Within PET-OMat-S (machine-learned potential), ordered LaSc0.5Al0.5N2 [R3m, No. 160] (remark: without LO-TO splitting) is found to have a highest Γ-point phonon frequency of 568 cm⁻¹. Within PET-OMat-S (machine-learned potential), a 2D sheet of P (phosphorus) (+0.8% uniaxial strain along the shortest lattice vector) is found to have a minimum optical phonon frequency ω_min at the Γ point (imaginary modes negative) of 127.2 cm⁻¹. Au2GeCO [Amm2] was studied in PBE+D3(BJ), where its electronic DOS in a window of about ±0.2 eV centered on the Fermi energy equals 0.274 states/eV per atom. Within PBEsol, ZrSiC2 [P3m1, No. 156] ((0001) in-plane biaxial strain of -1.6%) (remark: doubtful) is found to have an average ε_∞ of 16.24 and a direction-averaged n(0) of 4.029. Bi8AuPd [C222, No. 21] ((100) in-plane biaxial strain of -2%) was studied in rev-vdW-DF2, where its electronic DOS in a window of about ±0.2 eV centered on the Fermi energy equals 0.573 states/eV per atom. Cd3BN3 [P4/mmm, No. 123] was studied in SevenNet-l3i5 (machine-learned potential), where its average volume per atom equals 14.1 Å³/atom. Within WC, PbTiO3 (lead titanium oxide) [P4mm, No. 99] ((100) in-plane biaxial strain of +2.4%) is found to have a calculated energy gap of 1.65 eV. Within PBE, CsCl-type CaTl [Pm-3m] is found to have an electronic DOS in a window of about ±0.2 eV centered on the Fermi energy of 0.490 states/eV per atom, an average Fermi velocity of 9.065 10⁵ m/s, a polarization-averaged intraband plasma energy of 6.407 eV and a (ρλ)_avg over directions of 11.71 10⁻¹⁶ Ω m². Within PBEsol, In2PAs [P3m1] (on the lattice of In2PSb) is found to have a ⟨d_NN⟩ of 2.667 Å and an average nearest-neighbor distance at the 4-coordinate As site of 2.712 Å. Within LDA, 1T-platinum diselenide [P-3m1, No. 164] (remark: without LO-TO splitting) is found to have a highest Γ-point phonon frequency of 221 cm⁻¹. ScGa2AlO6 [R3] was studied in PBEsol, where its electron effective mass m* equals 0.36 m_0. Within r2SCAN, InBN2 [Pmm2, No. 25] is found to have a calculated energy gap of 0.40 eV. LuNbO4 (lutetium niobate) [P-4m2, No. 115] was studied in HSE06, where its calculated energy gap equals 3.06 eV. Within LDA, perovskite rubidium manganese trifluoride [Pm-3m, No. 221] (remark: not the ground state; doubtful: it includes the strain energy of another functional's geometry) is found to have a formation energy per atom of -2.71 eV atom⁻¹. ordered Ga0.5Al0.5N [P3m1, No. 156] (-2.25% [0001] uniaxial strain) was studied in PBE, where its minimum optical phonon frequency ω_min at the Γ point (imaginary modes negative) equals 184.2 cm⁻¹. Within PBEsol, TiSiC2 [P63mc] (remark: without LO-TO splitting) is found to have a highest Γ-point phonon frequency of 797 cm⁻¹.